Task: estimate the r2SCAN result for Ga2Au3Ca2 (Cmcm).
Answer: interband contribution to ε2 at 0.5 eV 86, interband contribution to ε2 at 0.75 eV 57, interband contribution to ε2 at 1 eV 37, interband contribution to ε2 at 1.25 eV 25, interband contribution to ε2 at 1.5 eV 20 and interband contribution to ε2 at 2 eV 12

Q: What does r2SCAN give for GaNi6Zr (P4/mmm)?
A: The interband contribution to ε2 at 0.5 eV is 25, the interband contribution to ε2 at 0.75 eV is 36, the interband contribution to ε2 at 1 eV is 44, the interband contribution to ε2 at 1.25 eV is 49, the interband contribution to ε2 at 1.5 eV is 46 and the interband contribution to ε2 at 2 eV is 33.

Task: estimate the r2SCAN result for Ti5NbN6 (C2/m).
Answer: interband contribution to ε2 at 0.5 eV 88, interband contribution to ε2 at 0.75 eV 31, interband contribution to ε2 at 1 eV 14, interband contribution to ε2 at 1.25 eV 8.0, interband contribution to ε2 at 1.5 eV 5.1 and interband contribution to ε2 at 2 eV 2.5

Q: What does r²SCAN+rVV10 give for InCa2SrN (P4/mmm)?
A: The interband contribution to ε2 at 3 eV is 7.7 and the interband contribution to ε2 at 5 eV is 4.3.

Task: estimate the r2SCAN result for CuNi3Sr2Ge2 (P3m1).
Answer: interband contribution to ε2 at 0.5 eV 35, interband contribution to ε2 at 0.75 eV 13, interband contribution to ε2 at 1 eV 8.3, interband contribution to ε2 at 1.25 eV 10, interband contribution to ε2 at 1.5 eV 13 and interband contribution to ε2 at 2 eV 8.6

Q: What does r2SCAN give for Ca3Ag3Ga8 (Immm)?
A: The interband contribution to ε2 at 3 eV is 18 and the interband contribution to ε2 at 5 eV is 4.7.

Q: What does r2SCAN give for ZnAu (I4_1/amd)?
A: The interband contribution to ε2 at 0.5 eV is 13, the interband contribution to ε2 at 0.75 eV is 31, the interband contribution to ε2 at 1 eV is 21, the interband contribution to ε2 at 1.25 eV is 31, the interband contribution to ε2 at 1.5 eV is 34 and the interband contribution to ε2 at 2 eV is 23.

Q: What does r2SCAN give for AuPd8Si2 (Immm)?
A: The interband contribution to ε2 at 0.5 eV is 92, the interband contribution to ε2 at 0.75 eV is 51, the interband contribution to ε2 at 1 eV is 43, the interband contribution to ε2 at 1.25 eV is 33, the interband contribution to ε2 at 1.5 eV is 29 and the interband contribution to ε2 at 2 eV is 19.

Q: What does r2SCAN give for ScPt2Si2 (C2/m)?
A: The interband contribution to ε2 at 3 eV is 11 and the interband contribution to ε2 at 5 eV is 8.3.

Task: estimate the r2SCAN result for Sn2In2Ca (Cmcm).
Answer: interband contribution to ε2 at 0.5 eV 199, interband contribution to ε2 at 0.75 eV 105, interband contribution to ε2 at 1 eV 55, interband contribution to ε2 at 1.25 eV 39, interband contribution to ε2 at 1.5 eV 35 and interband contribution to ε2 at 2 eV 20

Q: What does r²SCAN+U give for V2ScO4 (I4_1/amd)?
A: The interband contribution to ε2 at 3 eV is 1.8 and the interband contribution to ε2 at 5 eV is 1.0.

Q: What does r²SCAN+rVV10 give for Zn2Ba3Sb2As2 (C2/m)?
A: The interband contribution to ε2 at 3 eV is 13 and the interband contribution to ε2 at 5 eV is 7.5.

Q: What does r2SCAN give for PtTa (P4/mmm)?
A: The interband contribution to ε2 at 3 eV is 13 and the interband contribution to ε2 at 5 eV is 10.

Task: estimate the r2SCAN result for Zn4PdCa (F-43m).
Answer: interband contribution to ε2 at 3 eV 12 and interband contribution to ε2 at 5 eV 6.1

Q: What does r2SCAN give for L21 GaZrNi2?
A: The interband contribution to ε2 at 3 eV is 15 and the interband contribution to ε2 at 5 eV is 14.

Task: estimate the r2SCAN result for Sc2CoAu (P4/mmm).
Answer: interband contribution to ε2 at 0.5 eV 41, interband contribution to ε2 at 0.75 eV 19, interband contribution to ε2 at 1 eV 12, interband contribution to ε2 at 1.25 eV 12, interband contribution to ε2 at 1.5 eV 11 and interband contribution to ε2 at 2 eV 11

Q: What does r2SCAN give for Ga9Ru5Sr2 (I4/mmm)?
A: The interband contribution to ε2 at 0.5 eV is 30, the interband contribution to ε2 at 0.75 eV is 29, the interband contribution to ε2 at 1 eV is 23, the interband contribution to ε2 at 1.25 eV is 22, the interband contribution to ε2 at 1.5 eV is 24 and the interband contribution to ε2 at 2 eV is 21.

Q: What does r2SCAN give for Ni8BaAs4 (I4/m)?
A: The interband contribution to ε2 at 3 eV is 8.2 and the interband contribution to ε2 at 5 eV is 6.5.

Q: What does r2SCAN give for NdLiGe (P-62m)?
A: The interband contribution to ε2 at 0.5 eV is 15, the interband contribution to ε2 at 0.75 eV is 14, the interband contribution to ε2 at 1 eV is 12, the interband contribution to ε2 at 1.25 eV is 13, the interband contribution to ε2 at 1.5 eV is 16 and the interband contribution to ε2 at 2 eV is 23.

Task: estimate the r2SCAN result for Y4PSe3 (I4/mmm).
Answer: interband contribution to ε2 at 0.5 eV 32, interband contribution to ε2 at 0.75 eV 33, interband contribution to ε2 at 1 eV 8.4, interband contribution to ε2 at 1.25 eV 3.5, interband contribution to ε2 at 1.5 eV 2.1 and interband contribution to ε2 at 2 eV 1.4

Q: What does r2SCAN give for InSc2N (P6_3/mmc)?
A: The interband contribution to ε2 at 3 eV is 9.8 and the interband contribution to ε2 at 5 eV is 8.2.

Task: estimate the r2SCAN result for Ru5Sc4Y (P4/mmm).
Answer: interband contribution to ε2 at 3 eV 11 and interband contribution to ε2 at 5 eV 11

Task: estimate the r2SCAN result for Zn9Pd2Y3 (Immm).
Answer: interband contribution to ε2 at 0.5 eV 97, interband contribution to ε2 at 0.75 eV 62, interband contribution to ε2 at 1 eV 48, interband contribution to ε2 at 1.25 eV 37, interband contribution to ε2 at 1.5 eV 27 and interband contribution to ε2 at 2 eV 15

Task: estimate the r²SCAN+rVV10 result for Sr2LaIn2Sb4 (C2/m).
Answer: interband contribution to ε2 at 3 eV 15 and interband contribution to ε2 at 5 eV 8.0